First-principles data

[r²SCAN-D4//ωB97X-D3(BJ)] the gas-phase dissociative ionization e⁻ + AlClBr2 → AlClBr⁺ + Br + 2 e⁻ (remark: not checked against measurements): 0 K thermochemical limit for the reaction = 11.97 eV
[transition-state theory on rev-vdW-DF2//r²SCAN+rVV10] amorphous SiO2 with 4.1 OH per nm², reaction OH* + EtOH → OEt* + H2O (EtOH = ethanol), 1.45 nm² cell, gas at 10 Pa (remark: this method missed its lab check on sticking probabilities; a higher saddle may lie on the way; one patch of a glass that a learned potential made; the saddle covers only part of the step; the slab has a lower form): log10(net TOF / s⁻¹) at 150 °C, without competing reactions = -4.6, log10(net TOF / s⁻¹) at 250 °C, without competing reactions = -3.9, log10(net TOF / s⁻¹) at 350 °C, without competing reactions = -3.5, log10(net TOF / s⁻¹) at 450 °C, without competing reactions = -3.1
[PBEsol] wurtzite-phase Zn0.67Mg0.33O with an uncompensated oxygen vacancy concentration of 2.08% of O sites, unstressed, disorder represented by a single Zn32Mg16O47 quasirandom cell (remark: not checked against measurements): cell parameter a = 3.235 Å, cell length c = 5.160 Å
[HSE06 (partly with r²SCAN force constants) + T-matrix and Boltzmann transport] wurtzite GaN in P63mc, O on N's site, charge +1, no free-carrier scattering, 1e20 defects/cm³, averaged over directions (remark: the same calculation in r2SCAN missed its lab check on dopants that give free carriers; the defect's scattering is probably a little low): κ_lat(200 K) = 319 W m⁻¹ K⁻¹, κ_lat(400 K) = 141 W m⁻¹ K⁻¹, κ_lat(600 K) = 91.7 W m⁻¹ K⁻¹
[ωB97M-V/C-PCM//B3LYP-D4] peracetic acid (PAA) oxidation of the Si–Si bond of the Si model cluster SiH2(OH)–Si(SiH3)3 in aqueous solution, stepwise oxidation mechanism, 3 additional explicit waters, etchant concentration 1 mol/L (remark: this method missed its lab check): Gibbs free energy of activation ΔG‡ at 25 °C for the greatest climb from the reactants or any previously reached minimum = 88.3 kJ mol⁻¹, common logarithm of the transition-state theory (TST) rate per bond per second in 1 molar etchant at 25 °C = -2.7
[HSE06 ΔSCF on r²SCAN geometries] amorphous In-Ga oxide (In:Ga = 3:1), Ga atom (neighbours O at 1.80, 1.85 and 1.87 Å; H at 1.61 Å; nearest metal In at 3.02 Å; 1.61 Å from the defect) at an O vacancy holding two H (charge 0; as two H on metals; the missing O was bonded to 1 In and 2 Ga; nearest metals Ga at 1.8 Å, In at 2.2 Å, Ga at 2.5 Å, Ga at 2.9 Å and Ga at 3.5 Å) (remark: not checked against measurements; a learned potential made the glass): Ga 2p core-level shift (CLS) from the mean Ga binding energy in the pristine film = 0.03 eV
[RPBE ΔSCF on r²SCAN+rVV10 geometries] clean Co(0001), C atom (in C6H15NSi; bonded to 3 H and C; one of 4 alike) of reacted SiH3(NiPr2) (split into C6H15NSi (on Co) and 2 × H (on Co)), coverage 1.19 × 10¹⁴ cm⁻² (remark: not checked against measurements; other products may be lower; the hole is probably overscreened in this small cell; a charge-transfer final state, so the main line may lie higher): C 1s core-level shift (CLS) referenced to C with 3 H and one C as neighbors in the free SiH3(NiPr2) molecule, with the surface's pre-adsorption work function added = -0.16 eV
[ωB97M-V/C-PCM//B3LYP-D4] aqueous Al-O scission with OH⁻ as the etching species (AlF2(H2O)-OAl(OH)2(H2O) cluster for Al2O3), extra explicit H2O: 3, etchant: 1 mol/L, reaction type: hydrolysis (remark: this method missed its lab check; includes the metal's uptake of water; the metal may hold too few waters; forms with a further bridge, which can be much lower, were left out): G(reactant complex) − G(separated reactants) at 25 °C = -79.1 kJ mol⁻¹, free energy barrier to Al–O bond breaking measured from the isolated reactants at 25 °C = -69.8 kJ mol⁻¹, product-complex free energy at 25 °C, referenced to the free reactants = -82.1 kJ mol⁻¹